DFT results

compound, system, theory, remark, result
wet-chemical oxidation of the Si-H bond of SiF3-H by H2O2 with added NH3 in aqueous solution, "3 extra explicit H2O, preassociated etchant at 1 mol/L, multistep oxidation", PBE0-D3(BJ)/SMD//B3LYP-D4, this method missed its lab check; the change with temperature is unreliable, log10 of the Eyring rate constant per bond (s⁻¹) at 80 °C and 1 M preassociated etchant 1.8
"reconstructed, unterminated monoclinic ZrO2 (001)", "recoil ejection of Zr from the surface, Zr sitting 0.92 Å below the top atom, 5-fold coordinated to substrate O, one run after a 12.57 eV kick straight out along the normal, lateral cell area 1.07 nm², 0 K", r2SCAN molecular dynamics, "may be off, as the trajectory didn't conserve energy well", PE gain (t = 10.17 fs) 1.52 eV; PE gain (t = 22.06 fs) 3.28 eV; PE gain (t = 35.79 fs) 4.81 eV; PE gain (t = 48.92 fs) 6.42 eV; PE gain (t = 66.3 fs) 7.71 eV; PE gain (t = 86.32 fs) 8.54 eV